## HgPbF6 (R-3)
r2SCAN results
density: 6.773 g/cm3
⟨dNN⟩: 2.107 angstrom
cell length a: 5.296 angstrom
c-axis length: 15.80 angstrom
mean distance between the lead site and the 6 closest atoms: 2.081 angstrom

## monoclinic In2CuPdAu2 (C2, monoclinic)
PBEsol results
density: 12.61 g/cm3
⟨dNN⟩: 2.658 angstrom
cell length a: 8.487 angstrom
b: 5.644 angstrom
c-axis length: 5.186 angstrom
β angle of the conventional unit cell: 122.7 degrees

## hexagonal Ga5Sr (P6/mmm, hexagonal)
PBEsol results
density: 5.958 g/cm3
⟨dNN⟩: 2.798 angstrom
cell length a: 4.552 angstrom
c-axis length: 6.774 angstrom
mean first-shell distance at the Ga site: 3.022 angstrom

## tetragonal Pb2ZnCaAs4 (I-4, tetragonal)
r2SCAN results
density: 5.627 g/cm3
⟨dNN⟩: 2.600 angstrom
cell length a: 6.223 angstrom
c-axis length: 12.49 angstrom
mean distance between the calcium site and the 4 closest atoms: 2.843 angstrom